{"formula": "hexagonal Y₁₀Bi₃Sb₃", "sg": "P-62m, No. 189", "xc": "r2SCAN+rVV10", "volume per atom [Å^3/atom]": 28}
{"formula": "cubic SrCaAgGa", "sg": "F-43m, No. 216", "xc": "DFT-r2SCAN", "volume per atom [Å^3/atom]": 27}
{"formula": "monoclinic K₂CaPaS₄", "sg": "P2/m, No. 10", "xc": "r2SCAN+rVV10", "volume per atom [Å^3/atom]": 27}
{"formula": "CsKCN2", "sg": "Cm", "xc": "DFT-r2SCAN", "volume per atom [Å^3/atom]": 22}
{"formula": "cubic Fr₂ErAgBr₆", "sg": "Fm-3m, No. 225", "xc": "r2SCAN+rVV10", "volume per atom [Å^3/atom]": 35}
{"formula": "tetragonal Cs₂TcI₂Br₄", "sg": "I4/mmm, No. 139", "xc": "r2SCAN+rVV10", "volume per atom [Å^3/atom]": 36}
{"formula": "tetragonal SrCoB", "sg": "P4/nmm, No. 129", "xc": "r2SCAN+rVV10", "volume per atom [Å^3/atom]": 19}
{"formula": "RbNpF6", "sg": "R-3", "xc": "DFT-r2SCAN", "volume per atom [Å^3/atom]": 17}
{"formula": "NaPb2BiBr8", "sg": "P2/m", "xc": "r2SCAN+rVV10", "volume per atom [Å^3/atom]": 34}
{"formula": "tetragonal Sr₂MnRh₃Sn₄", "sg": "P-4m2, No. 115", "xc": "DFT-r2SCAN", "volume per atom [Å^3/atom]": 23}
{"formula": "monoclinic BaIn(AsO₄)₂", "sg": "C2/m, No. 12", "xc": "DFT-r2SCAN", "volume per atom [Å^3/atom]": 16}
{"formula": "rhombohedral Pd₃AuGa₄", "sg": "R3, No. 146", "xc": "DFT-r2SCAN", "volume per atom [Å^3/atom]": 15}
{"formula": "monoclinic Ba₂GaSe₄", "sg": "P2₁/c, No. 14", "xc": "r2SCAN+rVV10", "volume per atom [Å^3/atom]": 30}
{"formula": "orthorhombic Y₂NiZnSi₂", "sg": "Pmm2, No. 25", "xc": "DFT-r2SCAN", "volume per atom [Å^3/atom]": 19}
{"formula": "rhombohedral SrMgBiI", "sg": "R-3m, No. 166", "xc": "r2SCAN+rVV10", "volume per atom [Å^3/atom]": 37}
{"formula": "cubic Co₃Pd", "sg": "Pm-3m, No. 221", "xc": "DFT-r2SCAN", "volume per atom [Å^3/atom]": 12}